First-principles data

When an O atom (bonded to 2 In and 2 Ga; 3.47 Å from the defect) at interstitial H (charge -1; as a hydroxyl; nearest metals Ga at 2.4 Å, In at 2.6 Å, In at 2.6 Å, Zn at 3.0 Å and Ga at 3.2 Å) in melt-quenched amorphous InGaZnO4 (quench rate 270 K/ps) is calculated with LAK on r²SCAN geometries (remark: such values missed their lab check; a learned potential made the glass; it may ionize in a larger cell; metals trap two of the electrons, and in HSE06 such forms are almost never as stable as charge +1; includes a lasting rearrangement of the glass; the sign means little, as η is near 1), the ¹⁷O quadrupolar coupling constant C_Q is -2.57 MHz.